When the (0001) surface of 4H-Ge (hydrogen-terminated film, 6.7 Å thick) is calculated with LAK, the ionization potential is 4.85 eV.

When a freestanding sheet of CaBiS2F (space group P4/nmm) (number of layers: 1) is calculated with PBE+D3(BJ), the ionization potential is 4.93 eV.

When neutral Vac_Se (site 2 of 5) in a sheet of Sn3SSe5 (27-atom supercell) is calculated with DFT-PBE (remark: doubtful), the ionization potential is 4.80 eV.

We ran DFT (LDA) on a (0001)-oriented film of Rb3Bi (≈12 Å thick, Rb → Cs substitution at the outermost Rb sites) and found that its ionization potential is 2.13 eV.

We ran DFT-r2SCAN on the (11-20) surface of MgZnO2 (space group R3m) (4.9 Å film) and found that its ionization potential is 5.64 eV.

When the (110) surface of zinc blende AlP (15.5 Å thick film) is calculated with DFT-PBE, the ionization potential is 5.72 eV.

We ran DFT-PBEsol on the (11-20) surface of Cd2HgSeTe2 (space group P3m1) (6.8 Å thick film) and found that its ionization potential is 5.23 eV.

We ran DFT-PBEsol on the (100) surface of Si2CGe (space group Pmn21) (10.2 Å film) and found that its ionization potential is 4.91 eV.